Calculated properties

At the transition-state theory on PBEsol with r2SCAN+rVV10's prefactor level, an adsorbed Ta monomer on compressively strained Cu(110) (3%, biaxial) (remark: not checked against measurements; the adatom is metastable, as it's lower once it enters or rearranges the surface; the adatom is partly embedded, or the surface buckles under it) shows a site-to-site jump frequency per path along the second-easiest direction at 25 °C of 7.7e-36 s⁻¹, a site-to-site jump frequency per path along the second-easiest direction at 100 °C of 3.2e-26 s⁻¹, a site-to-site jump frequency per path along the second-easiest direction at 250 °C of 2.9e-15 s⁻¹ and a site-to-site jump frequency per path along the second-easiest direction at 400 °C of 3.4e-09 s⁻¹.